Computed values

With RS-DDH, we obtain for KPbIrH6 (P3m1, #156) a theoretical largest gap near EF of 3.164 eV and a theoretical energy gap between occupied and unoccupied states of 3.164 eV.
With HSE06, we obtain for Be substituting for Li in LiB6C (Amm2) (1 in 8) a theoretical largest gap near EF of 1.184 eV and a theoretical energy gap between occupied and unoccupied states of 0.000 eV.
Calculations on Ru at the Al position (Ru_Al) in aluminum nitride (F-43m, #216) (12.5% Ru-doped) with HSE06 yield a theoretical largest gap near EF of 1.644 eV, a theoretical energy gap between occupied and unoccupied states of 0.000 eV, a net magnetic moment of the simulation cell (spin only) of 1 Bohr magnetons and a highest spin magnetic moment among all atomic sites of 0.514 Bohr magnetons. In the lab, undoped AlN (zincblende, F-43m) shows a band gap of 5.4 eV (0 K).
With PBEsol, we obtain for Sn at the Ga position (Sn_Ga) (site 2 of 2) in Sc5Ga3N8 (P2/m, #10) (1 of 6 replaced) a theoretical largest gap near EF of 1.077 eV and a theoretical energy gap between occupied and unoccupied states of 0.000 eV.
Calculations on In6Al2P5As3 (P1, #1) with r2SCAN+D3(BJ)-ATM yield a theoretical largest gap near EF of 1.123 eV and a theoretical energy gap between occupied and unoccupied states of 1.123 eV.
With HSE06, we obtain for a neutral vacant Sn site (Va_Sn) in SnGa2O4 (Ama2, #40) (42-atom simulation cell) a theoretical largest gap near EF of 1.925 eV and a theoretical energy gap between occupied and unoccupied states of 1.925 eV.
Calculations on Pb at the Ge position (Pb_Ge) in InGeO3 (P-31m, #162) (1 of 6 replaced) with r2SCANh yield a theoretical largest gap near EF of 2.186 eV and a theoretical energy gap between occupied and unoccupied states of 2.186 eV.
Calculations on ZnSe (R3m) with r2SCAN+D3(BJ) yield a theoretical largest gap near EF of 1.896 eV and a theoretical energy gap between occupied and unoccupied states of 1.896 eV. Experimentally, ZnSe (cubic, F-43m) has a band gap of 2.8 eV.
With DD-RSH-CAM, we obtain for cadmium silicon phosphide (I-42d, #122) a theoretical largest gap near EF of 2.015 eV and a theoretical energy gap between occupied and unoccupied states of 2.015 eV. Experimentally, it has a band gap of 2.2 eV (chalcopyrite, 298 K).
With r2SCAN+D3(BJ), we obtain for Cu at the Li position (Cu_Li) (site 1 of 2) in Li3HTeO4 (P21/m, #11) (1 of 12 replaced) a theoretical largest gap near EF of 2.053 eV and a theoretical energy gap between occupied and unoccupied states of 2.053 eV.
With DD-r2SCANH, we obtain for P at the N position (P_N) (site 7 of 8) in YScN2 (Pmm2, #25) (1 of 16 replaced) a theoretical largest gap near EF of 0.990 eV and a theoretical energy gap between occupied and unoccupied states of 0.990 eV.
Calculations on Ge3Si3N8 (Cc, #9) with MGGAC yield a theoretical largest gap near EF of 4.419 eV and a theoretical energy gap between occupied and unoccupied states of 4.419 eV.
Calculations on a neutral P-on-In antisite defect (P_In) in In2Ga2PAs3 (P-4m2, #115) (32-atom simulation cell) with HSE06 yield a theoretical largest gap near EF of 0.203 eV and a theoretical energy gap between occupied and unoccupied states of 0.203 eV.
Calculations on Mg3Pb12Te2S10Se3 (P1, #1) (two solute atoms far from each other) with r2SCAN yield a theoretical largest gap near EF of 0.803 eV and a theoretical energy gap between occupied and unoccupied states of 0.803 eV.
With DD-r2SCANH, we obtain for a neutral Ga-on-Cu antisite defect (Ga_Cu) in CuGaBr4 (I-4, #82) (30-atom simulation cell) a theoretical largest gap near EF of 4.771 eV and a theoretical energy gap between occupied and unoccupied states of 4.771 eV.
Calculations on Si2CN4 (Pc, #7) with M06-HF yield a theoretical largest gap near EF of 10.63 eV and a theoretical energy gap between occupied and unoccupied states of 10.63 eV.